Simulation summary

TASK on r²SCAN geometries gives R3m InGaZnO$_{4}$ with Ge substituted for 4% of the Ga atoms (4.9×10²⁰ cm⁻³) (crystalline, separate Ga and Zn layers, periodic dopants (q = 0), undoped r2SCAN cell, w/o SOC) (remark: not checked against measurements) a dopant scattering potential for electrons (rms matrix element times cell volume, between states 0.50 Å⁻¹ apart and 0.80 eV from the band edge) of 120 eV Å³.

HSE06 on r²SCAN geometries predicts that GaAlAs2 (P-4m2) with Si on 6.25% of the Ga sites (6.8×10²⁰ cm⁻³) (ordered alloy, periodic array of neutral dopants, at the undoped r2SCAN lattice, no spin-orbit coupling) (remark: not checked against measurements) has a dopant scattering potential for electrons (rms matrix element times cell volume, between states 1.11 Å⁻¹ apart and 0.00 eV from the band edge) of 110 eV Å³.

DFT (r2SCAN) gives GaSb (F-43m) at a substitutional In doping level of 5.5×10²⁰ cm⁻³ (Ga-site dopant fraction x = 3.12%) (periodic doping, neutral charge state, lattice vectors held at pristine r2SCAN+rVV10 values, SOC off) (remark: not checked against measurements) a dopant scattering potential for electrons (rms matrix element times cell volume, between states 0.89 Å⁻¹ apart and 0.14 eV from the band edge) of 51 eV Å³.